{"formula": "4-layer stack of H-MoTe2 in AbA BcB AbA BcB stacking", "case": "atomic planes listed from the bottom, A/B/C for anions and a/b/c for cations", "xc": "LDA", "remark": "not checked against measurements; the LDA lacks long-range dispersion", "interlayer binding energy per interface [meV/Å^2]": 13.61}
{"formula": "cleavage of adsorbed SiH2OC(CF3)(CHC(CF3)(O)) into surface-bound hexafluoroacetylacetonate and SiH2 on the (111) face of iridium", "case": "hfac: hexafluoroacetylacetonate", "xc": "harmonic transition-state theory on rev-vdW-DF2", "remark": "this method missed its lab check on barriers; a pose with a barely broken bond is lower; further bonds break past the saddle", "log10 of the forward rate constant in s⁻¹ at 200 °C": 6.7, "log10 of the forward rate constant in s⁻¹ at 300 °C": 7.9, "log10 of the forward rate constant in s⁻¹ at 400 °C": 8.7}